V_O–F complex near the a-Al2O3/a-SiO2 interface, in the amorphous SiO2, 1.7 Å away from interface 1; HISS (remark: one site in one model; one charge is only metastable; the same calculation in HSE06 missed its lab check); E(+1/0) − E_V, with E_V of amorphous Al2O3 6.89 eV